With PBE+D3(BJ), we obtain for ordered ZnS0.5Te0.5 [P3m1, No. 156] (remark: doubtful: the gap is so narrow that the bands may be inverted) a harmonic mean of the directional hole effective masses of 0.237 m0.

With LDA, we obtain for ordered ScTa0.5Nb0.5O4 [P2, No. 3] (superlattice period 1 + 1) (remark: doubtful) a harmonic mean of the directional hole effective masses of 2.539 m0.

Calculations on ordered InAl0.5Ga0.5O3 [R3, No. 146] (superlattice period 1 + 1) with r²SCAN+D3(BJ) (remark: doubtful) yield a harmonic mean of the directional hole effective masses of 1.686 m0.

With r²SCAN+rVV10, we obtain for LiBiTe2 [I41/amd] (remark: doubtful) a harmonic mean of the directional hole effective masses of 0.473 m0.